First-principles data

Crystal; Symmetry; System; Functional; Result; experimental value
ZrSi2O6; No. 21; -; PBE; "ρ 2.574 g cm⁻³; average nearest-neighbor distance 1.667 Å; unit-cell parameter a 5.211 Å; unit cell dimension b 9.974 Å; cell length c 6.042 Å; average of the 4 shortest interatomic distances from the Zr site 1.960 Å"; -
bismuth indium nitride (Bi2InN3); No. 164; -; LDA; "ρ 10.69 g cm⁻³; average nearest-neighbor distance 2.441 Å; unit-cell parameter a 3.470 Å; cell length c 17.12 Å; average of the 6 shortest interatomic distances from the Bi site 2.509 Å"; -
MnCoPd; I4mm; -; PBE; "ρ 9.133 g cm⁻³; average nearest-neighbor distance 2.527 Å; unit-cell parameter a 2.927 Å; cell length c 9.347 Å; average of the 4 shortest interatomic distances from the Mn site 2.462 Å"; -
EuBi3 intermetallic; No. 123; -; PBEsol; "ρ 10.85 g cm⁻³; average of the 12 shortest interatomic distances from the Bi site 3.481 Å"; -
fcc Ag; -; -2% uniaxial strain along [001]; PBE; "ρ 10.10 g cm⁻³; average nearest-neighbor distance 2.914 Å; shortest Ag nearest-neighbour distance 2.914 Å; distance from silver to the furthest atom in its first coordination sphere 2.956 Å; average lateral strain 0.862 %"; unstrained Ag (Fm-3m): density 10.5 g/cm³ (pure)
AgCo intermetallic; No. 187; -; PBEsol; "ρ 10.06 g cm⁻³; average nearest-neighbor distance 2.666 Å; unit-cell parameter a 2.666 Å; cell length c 4.473 Å; average of the 12 shortest interatomic distances from the Ag site 2.690 Å"; -
ordered Sn0.25Si0.75C; No. 156; -; PBEsol; "ρ 4.454 g cm⁻³; average nearest-neighbor distance 1.909 Å; unit-cell parameter a 3.202 Å; cell length c 10.54 Å; average of the 4 shortest interatomic distances from the Sn site 2.091 Å"; -
titanium indium aluminum phosphide (Ti4InAlP2); No. 187; -; PBE; "ρ 4.660 g cm⁻³; average nearest-neighbor distance 2.523 Å; unit-cell parameter a 3.389 Å; cell length c 14.16 Å; average of the 6 shortest interatomic distances from the P site 2.393 Å"; -